* orthorhombic TiS in Cmcm: DFT (PBE) density 4.465 g/cm³, mean distance to the nearest neighbour 2.480 Å, lattice constant a 3.256 Å, lattice constant b 5.645 Å, lattice constant c 6.470 Å, mean distance from the Ti site to its 6 nearest neighbours 2.481 Å; vs lab value: TiS (hexagonal, P63/mmc): density = 4.46 g/cm³ (theoretical density)
* monoclinic AlBP2 in C2/m: rev-vdW-DF2 density 2.738 g/cm³, mean distance to the nearest neighbour 2.036 Å, lattice constant a 24.09 Å, lattice constant b 3.378 Å, lattice constant c 6.026 Å, β of the conventional cell 99.33 °
* tetragonal HgLiNaTe2 in P-4m2: DFT (PBEsol) density 5.352 g/cm³, mean distance to the nearest neighbour 2.897 Å, lattice constant a 4.737 Å, lattice constant c 6.715 Å, mean distance from the Li site to its 8 nearest neighbours 3.144 Å
* tetragonal HgZnTe2 in P4/mmm: r2SCAN meta-GGA density 8.299 g/cm³, mean distance to the nearest neighbour 2.944 Å, lattice constant a 4.208 Å, lattice constant c 5.888 Å, mean distance from the Hg site to its 6 nearest neighbours 2.965 Å
* spinel Co3O4: DFT (PBEsol) (remark: not the ground state) density 6.286 g/cm³, mean distance to the nearest neighbour 1.901 Å, lattice constant a 7.984 Å, mean distance from the Co site to its first shell of neighbours 1.902 Å; vs lab value: density = 6.07 g/cm³ (cubic, 298 K), a = 8.09 Å (H1_1 (spinel type), diffraction)
* cubic Co2MoTi in Fm-3m: DFT (PBE) density 8.052 g/cm³, mean distance to the nearest neighbour 2.598 Å, lattice constant a 5.999 Å, mean distance from the Co site to its 8 nearest neighbours 2.598 Å
* Ca2Ag2CTe in P-6m2: DFT (PBEsol) density 5.573 g/cm³, mean distance to the nearest neighbour 2.664 Å, lattice constant a 4.351 Å, lattice constant c 7.915 Å, mean distance from the Ca site to its 13 nearest neighbours 3.209 Å
* hexagonal Ge3Sn3N8 in P-6: DFT (PBE) density 5.530 g/cm³, mean distance to the nearest neighbour 1.915 Å, lattice constant a 8.515 Å, lattice constant c 3.280 Å, mean distance from the Sn site to its 4 nearest neighbours 2.044 Å
* monoclinic In4PO4I in C2/m: r2SCAN meta-GGA density 5.981 g/cm³, mean distance to the nearest neighbour 2.260 Å, lattice constant a 12.94 Å, lattice constant b 3.707 Å, lattice constant c 8.255 Å, β of the conventional cell 107.3 °
* tetragonal SnGeS2 in P4/mmm: DFT (PBEsol) density 4.956 g/cm³, mean distance to the nearest neighbour 2.774 Å, lattice constant a 3.928 Å, lattice constant c 5.548 Å, mean distance from the S site to its 6 nearest neighbours 2.776 Å
* half-Heusler NiHfSi, +0.75% strain applied along the [001] axis: DFT (PBEsol) density 9.311 g/cm³, mean distance to the nearest neighbour 2.486 Å, shortest distance from Hf to its first shell of neighbours 2.486 Å, longest distance from Hf to its first shell of neighbours 2.486 Å, mean transverse strain -0.195 %
* trigonal Al4Te2SeS in P3m1: PBE+D3(BJ) density 3.711 g/cm³, mean distance to the nearest neighbour 2.518 Å, lattice constant a 3.857 Å, mean distance from the Al site to its 4 nearest neighbours 2.541 Å